According to DFT-r2SCAN, Tl2AlF5 (P4/mmm, #123) has a bulk elastic modulus of 34 GPa.
At the r2SCAN+U level, Y2Cu3O6 (C2/m) shows a magnetic moment per atom of 0.00 μB per atom.
According to r2SCAN+rVV10, LiRhZnGe (F-43m, #216) has a D_calc of 7.76 g/cm^3, a formation energy with respect to competing phases of 45 meV per atom, a cohesive energy E_c of 3.73 eV/atom and a density of states at the Fermi energy of 0.37 per eV per atom.
At the DFT-r2SCAN level, Ba2HfO4 (I4/mmm, #139) (face: (0 0 1)) shows a relative area of the {001} form in the equilibrium morphology of 44 %.